When CdTe (cubic, F-43m) is measured, the density is 5.85 g/cm³. At the r2SCAN+rVV10 level, CdTe (cadmium telluride) [R-3m, #166] (remark: elastically unstable) shows a density of 5.41 g/cm³.
According to r2SCAN, Sr19Ca [P4/mmm, #123] has a density of 2.51 g/cm³.
According to r2SCAN, La2Ni4ZnGa3 [P-4m2] has a density of 7.56 g/cm³.
At the r2SCAN level, Ho5Si3C [P63/mcm] shows a density of 7.87 g/cm³.
According to r2SCAN+rVV10, In2AlF5 [Cmcm, #63] has a density of 4.03 g/cm³.
At the r2SCAN+rVV10 level, SnVSe4 [C2/m] shows a density of 5.78 g/cm³.
According to r2SCAN, Sr2RhPt3Sb4 [P-4m2, #115] has a density of 9.69 g/cm³.
According to r2SCAN+rVV10, C12H24B2F8Na5NdO21 [R32, #155] has a density of 2.17 g/cm³.
According to r2SCAN+rVV10, La4C2Se [R-3m, #166] (remark: elastically unstable) has a density of 5.90 g/cm³.
According to r2SCAN, LaCuSnSeS2 [Cmcm, #63] has a density of 5.24 g/cm³.
According to r2SCAN, Cu2Zn8Al [C2/m] (remark: elastically unstable) has a density of 7.44 g/cm³.
At the r2SCAN level, ZrCo4Al [F-43m, #216] (remark: elastically unstable) shows a density of 7.52 g/cm³.